crystal & space group & case & theory & nearest-neighbour Ag–O distance, charge state +1 [Å] & Δr(Ag) from the lattice site, q = +1 [Å] & nearest-neighbour Ag–O distance, charge state 0 [Å] & Δr(Ag) from the lattice site, q = 0 [Å] \\
\hline
tetragonal PbTiO$_3$ & P4mm & $\mathrm{Ag_{Pb}}$ & DFT (r2SCAN) & 1.98 & 1.26 & 2.19 & 0.62 \\